Simulation summary

KRaS4V (P2_1/m, monoclinic) / r2SCAN+rVV10 / ΔE_f: -1.6 eV/atom
O6Tl2UZr (Fm-3m, cubic) / r2SCAN meta-GGA / energy above the convex hull: 51 meV atom⁻¹ / cohesive energy E_c: 5.90 eV/atom / calculated density: 9.18 g cm⁻³ / SOC-corrected formation energy: -2.653 eV/atom
IrNiTe6 (R-3, rhombohedral) / r2SCAN meta-GGA (remark: metallic, and in good metals electrons carry most of the heat) / B/G ratio: 3.47 / speed of sound (longitudinal): 3.39 km s⁻¹ / transverse acoustic velocity: 1.55 km s⁻¹ / average speed of sound: 1.74 km s⁻¹ / θ_Debye: 178 K / theoretical minimum κ_L: 0.43 W m⁻¹ K⁻¹
FeO6Se2 (P2_1/c, monoclinic) / r2SCAN+U / elastic constant C44: 48.2 GPa / elastic constant C55: 31.3 GPa / elastic constant C66: 15.4 GPa / elastic constant C15: 9.4 GPa / elastic constant C25: 1.4 GPa / elastic constant C35: -1.1 GPa
Mg(BF4)F (C2/c) / r2SCAN meta-GGA / mean Bader atomic volume of magnesium: 4.5 Å^3 / mean Bader atomic volume of boron: 1.0 Å^3 / mean Bader atomic volume of fluorine: 15.1 Å^3
BaIrO3 (Cmcm) / HSE06 hybrid DFT / magnitude of the largest Ir magnetic moment within atomic spheres: 0.47 μB / magnitude of the largest O magnetic moment within atomic spheres: 0.19 μB
Ba2CrSbO6 (Fm-3m) / r2SCAN+U / valence-band separation E_v1 − E_v2 within the VBM spin channel: 0.22 eV
LaAu4Al8Si (I4/mmm) / r2SCAN meta-GGA / average volume per atom: 19 Å³/atom
Br2Cs2GeI2 (I4/mmm, tetragonal) / r2SCAN with spin–orbit coupling / valence-band spin splitting: 0.00 meV / valence-band spin-splitting constant: 0.00 eV Å / spin splitting of the conduction band: 0.00 meV / SOC-induced spin-splitting parameter α (conduction band): 0.00 eV Å
CdNa2O6Os (P2_1/c, monoclinic) / r2SCAN meta-GGA / average Na Bader charge: 0.89 e / average Cd Bader charge: 1.41 e / average Os Bader charge: 2.99 e / average O Bader charge: -1.03 e
GaLa3O (P4/mmm, tetragonal) / r2SCAN meta-GGA / bandwidth of hyperbolic dispersion: 0.00 eV / mean imaginary part of the interband dielectric function from 800 to 2500 nm: 37
Bi3Dy5 (Pnma, orthorhombic) / r2SCAN+rVV10 / average volume per atom: 29 Å³/atom
Bi2CeLi3Se6 (C2/m, monoclinic) / HSE06 hybrid DFT / calculated bandgap: 2.4 eV
Cu5Zn7 (C2/m, monoclinic) / r2SCAN meta-GGA / free-carrier plasma frequency: 7.89 eV / √⟨v_F²⟩: 11.0 ×10⁵ m/s / figure of merit ρ_0λ: 9.14 ×10⁻¹⁶ Ω m² / minimum plasma frequency: 7.70 eV / plasma frequency along the direction where it is highest: 8.17 eV / ρλ product along the best axis: 8.81 ×10⁻¹⁶ Ω m²
V6Zn (R-3) / r2SCAN meta-GGA / free-carrier plasma frequency: 2.58 eV / √⟨v_F²⟩: 1.86 ×10⁵ m/s / figure of merit ρ_0λ: 15.1 ×10⁻¹⁶ Ω m² / minimum plasma frequency: 2.22 eV / plasma frequency along the direction where it is highest: 3.17 eV / ρλ product along the best axis: 9.98 ×10⁻¹⁶ Ω m²
O7SbSc3 (Cmcm, orthorhombic) / r2SCAN meta-GGA / B/G ratio: 1.81 / speed of sound (longitudinal): 8.20 km s⁻¹ / transverse acoustic velocity: 4.62 km s⁻¹ / average speed of sound: 5.14 km s⁻¹ / θ_Debye: 679 K / theoretical minimum κ_L: 1.9 W m⁻¹ K⁻¹